Calculations on a surface Cu atom (bonded to 8 Cu, and to Cl of the adsorbate; 0.1 Å above the adsorbate-free surface's top heavy atom; one of 2 alike) beside intact adsorbed BCl3 on pristine copper (100) substrate (0.99 nm⁻² coverage) with PBEsol ΔSCF on r2SCAN+rVV10 geometries (remark: its lab check passed, but had no case like this) yield a core-level Cu 2p3/2 binding energy (from the Fermi level, calibrated to one measured line) of 932.51 eV and a core-level Cu 2p3/2 binding-energy shift (relative to the substrate's own line) of -0.30 eV.